O2 on Ni(111), with oxygen at 1/2 ML by HSE06 (VASP) => O$_2$ dissociation energy barrier ΔE‡ 2.78 eV, dissociative chemisorption energy ΔE$_{diss}$ of O$_2$ 0.66 eV, work function Φ before O$_2$ reaches the surface 6.93 eV
a Σ11(113) grain boundary in Ir with O in hole 1 by r2SCAN (our DFT code, on a learned potential's structure, mesh ang: 24) => energy of segregation per defect -1.73 eV, grain boundary energy -1.67 J/m2